Relaxed structures from a DFT study of a vacancy of Si next to interstitial F in SiC (P63mc); 4H polytype

They can include metastable forms, forms that only their symmetry keeps from distorting, and reference structures, such as a clean host or a free molecule. Many lattices were held, and may come from another functional. Learned potentials proposed many of the starting structures, and made any amorphous part.

A supercell with the defect (48 C, 1 F and 47 Si atoms, charge -3), relaxed in r2SCAN:
96
Lattice="9.2337 5.3311 0 -9.2337 5.3311 0 0 5.3311 10.0772" pbc="T T T"
C -1.54 2.671 1.89
C 1.538 2.672 1.887
C -6.156 5.334 1.887
C -3.082 5.34 1.897
C -0.003 5.336 1.888
C 6.157 5.336 1.889
C -4.617 8.003 1.887
C -1.539 8.003 1.89
C 1.538 8.005 1.889
C 4.617 8.006 1.889
C 0.004 10.672 1.896
C 3.076 5.35 2.204
Si 0.002 1.786 2.522
Si -4.617 4.438 2.517
Si -1.532 4.451 2.513
Si 1.565 4.476 2.523
Si 4.59 4.476 2.524
Si -6.156 7.115 2.516
Si -3.079 7.117 2.521
Si 0.01 7.107 2.51
Si 3.078 7.089 2.519
Si 6.146 7.108 2.511
Si -1.545 9.782 2.513
Si 1.54 9.769 2.516
C -1.544 4.436 4.409
C 1.498 4.421 4.435
C -6.156 7.11 4.415
C -3.074 7.103 4.416
C -0.001 7.102 4.412
C 6.158 7.103 4.413
C 3.079 7.161 4.44
C -4.574 9.753 4.436
C -1.533 9.767 4.41
C 1.539 9.781 4.413
C 4.618 9.781 4.414
C -0.003 12.433 4.416
Si -3.077 5.325 5.041
Si -0.006 5.32 5.049
Si 3.078 5.336 4.954
Si -1.538 7.993 5.043
Si 1.538 8.002 5.037
Si 4.618 8.003 5.039
Si 7.695 7.993 5.044
Si -3.071 10.652 5.05
Si -0.001 10.657 5.041
Si -7.701 8.002 5.051
Si -4.611 8.002 5.05
Si 3.078 10.665 5.063
C -0.012 5.329 6.932
C -4.625 7.997 6.913
C -1.548 7.99 6.932
C 1.519 7.982 6.913
C 4.635 7.982 6.914
C -0.005 10.646 6.911
C 6.16 10.646 6.91
C -6.157 10.661 6.896
C -3.068 10.66 6.933
C 3.077 10.653 6.948
C -1.531 13.321 6.933
C 1.547 13.328 6.914
Si 1.538 6.206 7.543
Si -6.156 8.882 7.548
Si 3.076 8.86 7.507
Si -4.619 11.537 7.544
Si -1.554 6.214 7.58
Si -3.092 8.877 7.576
Si -0.004 8.886 7.561
Si 6.157 8.886 7.561
Si -1.528 11.546 7.58
Si 1.519 11.56 7.613
Si 4.635 11.562 7.61
Si 0.012 14.209 7.575
C 1.54 6.195 9.443
C 3.078 8.687 9.389
C -6.155 8.89 9.444
C -4.618 11.524 9.445
C 1.31 11.69 9.361
C 4.851 11.697 9.357
C -1.504 6.228 9.469
C -3.066 8.932 9.466
C 0 8.892 9.454
C 6.152 8.893 9.454
C -1.577 11.56 9.468
C -0.01 14.263 9.465
F 3.1 9.994 9.921
Si 0.002 5.341 10.075
Si -1.547 8.006 10.068
Si 1.505 7.951 10.075
Si -6.155 10.646 10.065
Si -3.078 10.672 10.076
Si 0.022 10.703 10.058
Si 6.134 10.703 10.059
Si -4.583 13.277 10.074
Si -1.53 13.338 10.067
Si 1.532 13.297 10.053
Si 4.625 13.303 10.053

A supercell with the defect (48 C, 1 F and 47 Si atoms, charge -3), relaxed in HSE06:
96
Lattice="9.2337 5.3311 0 -9.2337 5.3311 0 0 5.3311 10.0772" pbc="T T T"
Si -3.08 5.342 -0.001
C -1.54 2.671 1.891
C 1.537 2.672 1.888
C -6.156 5.334 1.887
C -3.082 5.34 1.898
C -0.004 5.335 1.889
C 6.158 5.335 1.889
C -4.616 8.002 1.888
C -1.538 8.003 1.89
C 1.538 8.005 1.889
C 4.617 8.006 1.889
C 0.005 10.672 1.897
C 3.077 5.349 2.211
Si 0.002 1.786 2.522
Si -4.617 4.438 2.517
Si -1.532 4.45 2.513
Si 1.565 4.476 2.526
Si 4.591 4.475 2.526
Si -6.156 7.115 2.516
Si -3.079 7.117 2.522
Si 0.01 7.107 2.51
Si 3.078 7.088 2.521
Si 6.146 7.107 2.511
Si -1.545 9.782 2.513
Si 1.54 9.769 2.516
C -1.544 4.435 4.409
C 1.496 4.42 4.436
C -6.155 7.11 4.415
C -3.074 7.102 4.416
C -0.001 7.102 4.413
C 6.159 7.102 4.414
C 3.079 7.161 4.442
C -4.573 9.752 4.437
C -1.533 9.767 4.41
C 1.539 9.78 4.413
C 4.618 9.78 4.414
C -0.003 12.433 4.417
Si -3.076 5.325 5.04
Si 3.078 5.335 4.95
Si -4.611 8.001 5.049
Si -1.538 7.993 5.043
Si 1.537 8.002 5.037
Si 4.619 8.002 5.039
Si 7.695 7.993 5.044
Si -0.001 10.656 5.04
Si -0.007 5.32 5.05
Si -7.701 8.001 5.05
Si -3.071 10.651 5.05
Si 3.078 10.665 5.062
C -0.013 5.328 6.933
C -4.625 7.997 6.912
C -1.548 7.989 6.933
C 1.519 7.981 6.913
C 4.635 7.982 6.914
C -0.006 10.646 6.91
C 6.16 10.645 6.909
C -6.157 10.66 6.894
C -3.067 10.659 6.934
C 3.077 10.653 6.946
C -1.531 13.32 6.934
C 1.547 13.328 6.913
Si 1.537 6.205 7.542
Si -6.156 8.882 7.548
Si 3.076 8.858 7.506
Si -4.619 11.535 7.543
Si -1.556 6.214 7.581
Si -3.092 8.876 7.577
Si -0.004 8.885 7.562
Si 6.158 8.885 7.561
Si -1.527 11.545 7.581
Si 1.518 11.561 7.61
Si 4.636 11.562 7.608
Si 0.013 14.208 7.576
C 1.541 6.196 9.443
C 3.078 8.697 9.392
C -6.155 8.89 9.444
C -4.619 11.524 9.444
C 1.302 11.694 9.357
C 4.858 11.7 9.353
C -1.502 6.228 9.47
C -3.066 8.935 9.467
C -0.001 8.892 9.455
C 6.154 8.893 9.455
C -1.579 11.56 9.469
C -0.01 14.265 9.466
F 3.097 9.989 9.911
Si 0.003 5.342 10.076
Si -1.548 8.006 10.068
Si 1.505 7.951 10.074
Si -6.155 10.646 10.065
Si 0.018 10.704 10.058
Si 6.137 10.703 10.058
Si -4.583 13.278 10.073
Si -1.529 13.338 10.067
Si 1.53 13.299 10.052
Si 4.627 13.305 10.052

A supercell with the defect (48 C, 1 F and 47 Si atoms, charge -3), relaxed in PBEsol:
96
Lattice="9.2337 5.3311 0 -9.2337 5.3311 0 0 5.3311 10.0772" pbc="T T T"
Si -3.08 5.344 0
C -1.542 2.67 1.891
C 1.536 2.673 1.888
C -6.157 5.335 1.886
C -3.083 5.34 1.897
C -0.005 5.334 1.888
C 6.158 5.335 1.89
C -4.616 8.003 1.887
C -1.538 8.003 1.89
C 1.538 8.006 1.888
C 4.616 8.008 1.889
C 0.005 10.672 1.896
C 3.076 5.349 2.2
Si 0.001 1.786 2.522
Si -4.617 4.44 2.518
Si -1.534 4.45 2.514
Si 1.559 4.472 2.523
Si 4.596 4.472 2.525
Si -6.156 7.116 2.516
Si -3.078 7.117 2.522
Si 0.01 7.106 2.51
Si 3.078 7.095 2.519
Si 6.146 7.107 2.512
Si -1.544 9.782 2.514
Si 1.54 9.77 2.516
C -1.544 4.435 4.409
C 1.496 4.421 4.433
C -6.156 7.109 4.414
C -3.073 7.102 4.416
C -0.001 7.101 4.412
C 6.158 7.102 4.414
C 3.08 7.161 4.438
C -4.573 9.752 4.434
C -1.532 9.766 4.41
C 1.54 9.781 4.412
C 4.618 9.78 4.412
C -0.003 12.432 4.416
Si 3.078 5.335 4.947
Si -3.077 5.324 5.039
Si -4.611 8 5.049
Si -1.538 7.993 5.045
Si 1.537 8.003 5.038
Si 4.619 8.004 5.04
Si 7.695 7.993 5.045
Si -0.001 10.656 5.04
Si -0.008 5.319 5.051
Si -7.701 8.001 5.05
Si -3.07 10.651 5.052
Si 3.078 10.664 5.061
C -0.015 5.327 6.935
C -4.627 7.994 6.912
C -1.549 7.989 6.934
C 1.518 7.98 6.914
C 4.635 7.981 6.915
C -0.003 10.645 6.911
C 6.158 10.644 6.91
C -6.157 10.66 6.889
C -3.067 10.658 6.935
C 3.077 10.653 6.945
C -1.53 13.319 6.935
C 1.548 13.325 6.914
Si 1.538 6.205 7.542
Si -6.157 8.883 7.546
Si 3.075 8.859 7.506
Si -4.62 11.535 7.543
Si -1.559 6.213 7.582
Si -3.094 8.874 7.577
Si -0.005 8.884 7.562
Si 6.158 8.884 7.562
Si -1.525 11.545 7.582
Si 1.52 11.558 7.606
Si 4.633 11.56 7.603
Si 0.014 14.206 7.576
C 1.542 6.198 9.441
C 3.079 8.708 9.395
C -6.155 8.892 9.443
C -4.62 11.525 9.443
C 1.315 11.685 9.363
C 4.847 11.694 9.358
C -1.507 6.227 9.471
C -3.069 8.932 9.467
C -0.004 8.892 9.455
C 6.155 8.892 9.455
C -1.575 11.56 9.47
C -0.006 14.263 9.467
F 3.108 10.011 9.926
Si 0.004 5.344 10.076
Si -1.551 8.004 10.069
Si 1.505 7.955 10.074
Si -6.156 10.65 10.065
Si 0.017 10.699 10.06
Si 6.139 10.698 10.061
Si -4.583 13.279 10.073
Si -1.526 13.337 10.068
Si 1.534 13.301 10.054
Si 4.623 13.309 10.056

A supercell with the defect (48 C, 1 F and 47 Si atoms, charge -3), relaxed in RPBE:
96
Lattice="9.2337 5.3311 0 -9.2337 5.3311 0 0 5.3311 10.0772" pbc="T T T"
Si -3.08 5.343 -0.001
C -1.541 2.671 1.891
C 1.537 2.673 1.887
C -6.156 5.335 1.886
C -3.083 5.34 1.897
C -0.004 5.335 1.888
C 6.158 5.335 1.889
C -4.616 8.004 1.887
C -1.538 8.003 1.89
C 1.538 8.006 1.888
C 4.616 8.008 1.888
C 0.005 10.672 1.897
C 3.076 5.351 2.204
Si 0.001 1.786 2.522
Si -4.617 4.44 2.518
Si -1.534 4.45 2.514
Si 1.56 4.473 2.525
Si 4.595 4.473 2.527
Si -6.156 7.116 2.516
Si -3.078 7.118 2.522
Si 0.01 7.107 2.51
Si 3.078 7.096 2.521
Si 6.146 7.108 2.512
Si -1.544 9.782 2.513
Si 1.54 9.77 2.517
C -1.545 4.435 4.408
C 1.495 4.42 4.433
C -6.156 7.11 4.414
C -3.073 7.102 4.416
C -0.001 7.102 4.412
C 6.158 7.102 4.414
C 3.08 7.163 4.439
C -4.572 9.752 4.434
C -1.532 9.766 4.409
C 1.54 9.782 4.412
C 4.617 9.781 4.413
C -0.003 12.432 4.416
Si 3.078 5.335 4.944
Si -3.077 5.324 5.039
Si -7.701 8.001 5.05
Si -4.611 8 5.049
Si -1.538 7.993 5.044
Si 1.537 8.004 5.037
Si 4.619 8.004 5.039
Si 7.695 7.993 5.045
Si -0.001 10.656 5.04
Si -0.008 5.319 5.051
Si -3.07 10.652 5.051
Si 3.078 10.665 5.062
C -0.015 5.327 6.934
C -4.627 7.995 6.912
C -1.549 7.989 6.934
C 1.518 7.981 6.914
C 4.636 7.981 6.915
C -0.004 10.645 6.911
C 6.158 10.645 6.91
C -6.157 10.66 6.888
C -3.067 10.658 6.935
C 3.077 10.653 6.947
C -1.53 13.32 6.934
C 1.548 13.326 6.914
Si 1.538 6.204 7.541
Si -6.157 8.884 7.546
Si 3.076 8.859 7.505
Si -4.62 11.535 7.542
Si -1.559 6.214 7.582
Si -3.094 8.874 7.577
Si -0.005 8.884 7.562
Si 6.158 8.884 7.562
Si -1.525 11.545 7.582
Si 1.519 11.559 7.609
Si 4.634 11.561 7.605
Si 0.014 14.206 7.576
C 1.541 6.196 9.44
C 3.078 8.695 9.391
C -6.155 8.891 9.443
C -4.619 11.524 9.443
C 1.318 11.685 9.365
C 4.844 11.694 9.36
C -1.506 6.227 9.471
C -3.068 8.932 9.467
C -0.003 8.893 9.455
C 6.154 8.893 9.455
C -1.575 11.56 9.47
C -0.007 14.263 9.466
F 3.105 10.01 9.93
Si 0.004 5.343 10.076
Si -1.55 8.005 10.068
Si 1.504 7.952 10.074
Si -6.155 10.648 10.065
Si 0.019 10.701 10.059
Si 6.138 10.7 10.06
Si -4.582 13.277 10.073
Si -1.527 13.337 10.067
Si 1.534 13.3 10.054
Si 4.624 13.308 10.055
